Computed values

With vdW-DF3-opt1, we obtain for Ta2Nb2CN (P3m1, trigonal) a ΔE_f of -0.80 eV/atom.
Calculations on Ge2Si (Imm2, orthorhombic) with DFT-LDA yield a calculated energy band gap of 0.55 eV.
Calculations on NbNiCuAl (F-43m, cubic) with PET-OMAD-S (machine-learned potential) yield a mean atomic volume of 13.4 Å^3/atom.
Calculations on Hf4AlAsN2 (P-6m2) with HISS yield a mean atomic volume of 15.4 Å^3/atom.
When CoTe (P63/mmc) is measured, the formation enthalpy is -38 kJ/mol (298 K). With DFT-LDA, we obtain for cobalt monotelluride (CoTe) (P63/mmc, hexagonal) a ΔE_f of -0.18 eV/atom.
With DFT-LDA, we obtain for TiTa2Sb (Ama2) (remark: doubtful: it includes the strain energy of another functional's geometry) a ΔE_f of -0.23 eV/atom.
Calculations on KNaLiAsS4 (I-4, tetragonal) with r2SCAN meta-GGA yield a direction-averaged hole mass m_h (harmonic mean) of 1.857 mₑ, a highest Gamma-point phonon wavenumber of the calculated cell of 407.0 1/cm and a formation energy referenced to the I-42m phases of KNa2AsS4 and KLi2AsS4 of -9.525 meV atom⁻¹.
Calculations on RbScTe2 (R-3m, rhombohedral) with DFT-LDA yield a direction-averaged hole mass m_h (harmonic mean) of 0.251 mₑ.